Calculated properties

GaAgPd<sub>2</sub> (P4/mmm) by DFT-r2SCAN → average volume per atom 15.2 Å³/atom
BeNi<sub>2</sub>Si<sub>2</sub> (P-3m1) by DFT-r2SCAN → average volume per atom 11.2 Å³/atom
ScYSe<sub>3</sub> (C2/m) by r2SCAN+rVV10 → average volume per atom 25.9 Å³/atom
Zn<sub>5</sub>CuPd<sub>2</sub> (I4/mmm) by DFT-r2SCAN → average volume per atom 13.6 Å³/atom
ZnRh<sub>2</sub>Zr (P4/mmm) by DFT-r2SCAN → average volume per atom 15.5 Å³/atom
RuTa<sub>8</sub> (I4/mmm) by DFT-r2SCAN → average volume per atom 17.4 Å³/atom
Al<sub>5</sub>Ru<sub>6</sub>Nb (Cmmm) by DFT-r2SCAN → average volume per atom 13.7 Å³/atom
CoTaO4 (P2/c) by r2SCAN+U → average volume per atom 10.0 Å³/atom